According to r²SCAN+SOC, RuB (101̄0) [P6₃/mmc, hexagonal] (4.9 Å thick layer) has a calculated band gap of 0.00 eV. According to PBEsol, Pb₂MgGeS₄ [Pmm2, orthorhombic] has a volume of 22.0 Å³/atom.